First-principles data

r²SCAN run on alpha-quartz SiO2 (P3_221, trigonal), (V_O + Zr_Si) complex, net spin 0 μB at charge +2 and 1 μB at charge +1, in a metastable form at charge +1 (remark: it has rearranged away from the named sites; one charge is never the lowest (negative U); an unsure charge correction; one vibration describes it poorly; such values missed their lab check) finished: S (q = +2, from the q = +1 geometry) = 39, effective vibrational energy ħΩ of the charge +2 state along the +2/+1 configuration coordinate = 25 meV, S (q = +1, from the q = +2 geometry) = 64, effective vibrational energy ħΩ of the charge +1 state along the +2/+1 configuration coordinate = 24 meV, luminescence band width at 0 K for capture of a hole by the defect with charge +1 = 0.48 eV